Calculated properties

formula, theory, remark, result
C2/c Ta2O5 (100)/P6_3/mmc WS2 (0001), r2SCAN+rVV10 with HSE06 band edges, -, valence band discontinuity ΔEv (positive if higher in Ta2O5) -3.28 eV; conduction band discontinuity ΔEc (positive if higher in Ta2O5) -0.10 eV
R-3 CaSnF6 (01-12)/P6_3/mmc LiNbO2 (0001), r2SCAN+rVV10 with HSE06 band edges, -, valence band discontinuity ΔEv (positive if higher in CaSnF6) -6.45 eV; conduction band discontinuity ΔEc (positive if higher in CaSnF6) -0.84 eV
P-3m1 PtS2 (0001)/P-3m1 MgCl2 (0001), r2SCAN+rVV10 with HSE06 band edges, -, valence band discontinuity ΔEv (positive if higher in PtS2) 3.09 eV; conduction band discontinuity ΔEc (positive if higher in PtS2) -2.72 eV
P4mm BaTiO3 (100)/C2/m As2Te3 (100), r2SCAN+rVV10 with HSE06 band edges, -, valence band discontinuity ΔEv (positive if higher in BaTiO3) -2.02 eV; conduction band discontinuity ΔEc (positive if higher in BaTiO3) 0.60 eV
F-43m AlAs(110) on P-43m Cu3VSe4(110), r2SCAN+rVV10 with HSE06 band edges, -, valence band discontinuity ΔEv (positive if higher in AlAs) -0.10 eV; conduction band discontinuity ΔEc (positive if higher in AlAs) 0.18 eV
P4_2/mnm MgTa2O6 (101)/P2/c InNbO4 (010), r2SCAN+rVV10 with HSE06 band edges, -, valence band discontinuity ΔEv (positive if higher in MgTa2O6) -0.53 eV; conduction band discontinuity ΔEc (positive if higher in MgTa2O6) -0.96 eV
I41/amd Mg2NF(001) on I4/mmm Ca4As2O(001), r2SCAN+rVV10 with HSE06 band edges, -, valence band discontinuity ΔEv (positive if higher in Mg2NF) -1.13 eV; conduction band discontinuity ΔEc (positive if higher in Mg2NF) 0.69 eV
Pnma Sb2Se3(100) on Pbam PbZrO3(100), r2SCAN+rVV10 with HSE06 band edges, -, valence band discontinuity ΔEv (positive if higher in Sb2Se3) 0.68 eV; conduction band discontinuity ΔEc (positive if higher in Sb2Se3) -1.52 eV
I-42d AgInSe2(110) on F-43m ZnTe(110), r2SCAN+rVV10 with dielectric-dependent hybrid r2SCAN band edges, not checked against measurements, valence band discontinuity ΔEv (positive if higher in AgInSe2) -0.33 eV; conduction band discontinuity ΔEc (positive if higher in AgInSe2) -1.58 eV
"I-42d MgGeP2 (101)/I-42d AgAlS2 (101), fit 2", r2SCAN+rVV10 with dielectric-dependent hybrid r2SCAN band edges, this method missed its lab check, valence band discontinuity ΔEv (positive if higher in MgGeP2) 0.65 eV; conduction band discontinuity ΔEc (positive if higher in MgGeP2) -0.89 eV
Cmc21 Y3GaO6(110) on P42/mnm ZnF2(101), r2SCAN+rVV10 with HSE06 band edges, -, valence band discontinuity ΔEv (positive if higher in Y3GaO6) 2.30 eV; conduction band discontinuity ΔEc (positive if higher in Y3GaO6) 1.59 eV
Imma SiB3(010) on P63mc KSnAs(10-10), r2SCAN+rVV10 with HSE06 band edges, -, valence band discontinuity ΔEv (positive if higher in SiB3) -1.63 eV; conduction band discontinuity ΔEc (positive if higher in SiB3) -0.30 eV